First-principles data

Formula, System, Theory, Remark, Result
alpha-aluminum oxide, "silicon–carbon defect pair (Si_Al–C_Al), most stable geometry for each charge state", DFT-HSE06, not checked against measurements, "ΔV_rel (q = +2, EF = EV) -1.2 Å³; V_rel (q = +2, EF = CBM) 15.2 Å³; formation energy shift per percent of tensile biaxial (001) strain, q = +2, at EF = EV 335 meV/%; strain coefficient of the formation energy for uniaxial stress along [100], tension positive, charge state q = +2, EF = VBM 117 meV/%"
4H-silicon carbide, "scandium–nitrogen defect pair (Sc_Si–N_C), most stable geometry for each charge state", DFT-r2SCAN, not checked against measurements, "relaxation volume of the defect with charge 0 6.4 Å³; slope of the defect formation energy versus biaxial strain in the (001) plane (tensile positive) for charge state 0 -230 meV/%; strain derivative of the defect formation energy for uniaxial stress along [100] (tensile strain positive), charge state 0, minimum over defect orientations -107 meV/%; highest slope of formation energy vs. tensile strain among defect orientations, uniaxial stress along [100], charge 0 -61 meV/%"